With r2SCAN, we obtain for TiTaCo2 in P4/mmm a closest Ti–Co contact distance of 2.60 Å and a closest Ta–Co contact distance of 2.65 Å. Calculations on monoclinic Tl₂UGeSe₄ in P2/m with r²SCAN+rVV10 yield a closest U–Se contact distance of 2.79 Å, a closest Ge–Se contact distance of 2.83 Å and a closest Tl–Se contact distance of 3.26 Å. Calculations on C9H10AgClN6O4 in P-1 with r²SCAN+rVV10 yield a closest C–H contact distance of 1.08 Å, a closest C–N contact distance of 1.15 Å, a closest O–Cl contact distance of 1.45 Å and a closest Ag–N contact distance of 2.18 Å. With r²SCAN+rVV10, we obtain for Na2RaSnS4 in I-42m a closest Sn–S contact distance of 2.40 Å, a closest Na–S contact distance of 2.72 Å and a closest Ra–S contact distance of 3.40 Å. With r2SCAN, we obtain for orthorhombic Y₃BS₆ in Cmc2₁ a closest B–S contact distance of 1.95 Å and a closest Y–S contact distance of 2.64 Å. Calculations on orthorhombic CH₂O₂·HF in Pnma with r²SCAN+rVV10 yield a closest H–F contact distance of 0.97 Å, a closest H–O contact distance of 1.01 Å, a closest C–H contact distance of 1.09 Å and a closest C–O contact distance of 1.24 Å. With r2SCAN, we obtain for La2Ni4InGe3 in P-4m2 a closest Ni–Ge contact distance of 2.38 Å, a closest Ni–In contact distance of 2.54 Å and a closest La–Ni contact distance of 3.17 Å. With r²SCAN+rVV10, we obtain for orthorhombic CsLi₂Br₂Cl in Cmcm a closest Li–Cl contact distance of 2.38 Å, a closest Li–Br contact distance of 2.45 Å and a closest Cs–Br contact distance of 3.70 Å. With r2SCAN, we obtain for rhombohedral BaCd₂(PO₄)₂ in R3̄ a closest P–O contact distance of 1.51 Å, a closest Cd–O contact distance of 2.23 Å and a closest Ba–O contact distance of 2.95 Å. Calculations on tetragonal CrIrPd₂ in P4/mmm with r2SCAN yield a closest Cr–Ir contact distance of 2.72 Å and a Pd–Pd nearest-neighbor distance of 2.72 Å. Calculations on tetragonal Y₅MgAl₄ in P4/mmm with r2SCAN yield a closest Y–Al contact distance of 3.12 Å and a closest Y–Mg contact distance of 3.25 Å. Calculations on YPt2Cu in P4/mmm with r2SCAN yield a closest Pt–Cu contact distance of 2.85 Å and a closest Y–Pt contact distance of 2.85 Å. Calculations on Mg4AgGa2 in Cmmm with r2SCAN yield a closest Mg–Ag contact distance of 2.84 Å and a closest Mg–Ga contact distance of 2.84 Å. Calculations on tetragonal Ti₃Cu₂Au₂ in I4/mmm with r2SCAN yield a Cu–Cu nearest-neighbor distance of 2.63 Å, a closest Ti–Cu contact distance of 2.64 Å, a closest Cu–Au contact distance of 2.71 Å and a closest Ti–Au contact distance of 2.73 Å. With r2SCAN, we obtain for ZrAu4Zn3 in R-3m a closest Au–Zn contact distance of 2.64 Å and a closest Zr–Au contact distance of 2.88 Å. Calculations on tetragonal Sc₃AgGa₂ in P4/mmm with r2SCAN yield a closest Sc–Ga contact distance of 2.88 Å and a closest Sc–Ag contact distance of 2.95 Å.